Computed values

- LaYNi2P2 (P-3m1): r2SCAN meta-GGA Drude plasma energy ħΩ_p 3.29 eV, r.m.s. Fermi speed 4.07 ×10⁵ m/s, ρ·λ 19.2 ×10⁻¹⁶ Ω m², minimum unscreened plasma frequency 1.85 eV, maximum plasma energy ħω_p 3.81 eV, resistivity × MFP along the best axis 14.7 ×10⁻¹⁶ Ω m²
- Mo-Pd compound MoPd (Pmma, #51): r2SCAN meta-GGA mean atoms-in-molecules (AIM) basin volume for Mo 14.2 Å^3, mean atoms-in-molecules (AIM) basin volume for Pd 15.8 Å^3
- ordered Mg0.75Zn0.25O (R-3m, #166): r2SCAN shifted to the HSE06 gap threshold energy for direct absorption of 1 per micrometer 5.66 eV, calculated onset–gap separation (E_onset − E_gap) 0.47 eV, threshold energy for direct absorption of 10 per micrometer 6.16 eV, direct absorption coefficient at 589 nm 0.00 per μm, theoretical maximum power conversion efficiency of a 0.5 μm thick solar cell from direct absorption 0.0 %
- Sb3Te2S8 (C2/m, #12): r2SCAN+rVV10 absorption cross section per particle volume (C_abs/V) for a small sphere immersed in water, 400 to 700 nm 11 μm²/μm³, absorption cross section per particle volume (C_abs/V) for a small sphere immersed in water, 700 to 1350 nm 3.4 μm²/μm³